low-density a-InGaZnO$_4$ (ρ = 5.24 g/cm³), O atom (bonded to 1 In, 1 Ga and 1 Zn; 3.33 Å from the defect) at interstitial H (charge -1; as H on metal; nearest metals Ga at 1.6 Å, Zn at 3.1 Å, Zn at 3.2 Å, Ga at 3.2 Å and Zn at 3.3 Å) by DFT-r2SCAN (remark: such values missed their lab check; a learned potential made the glass; usually not the lowest form at this charge) => ¹⁷O C_Q 4.48 MHz, asymmetry parameter η of the electric field gradient tensor 0.12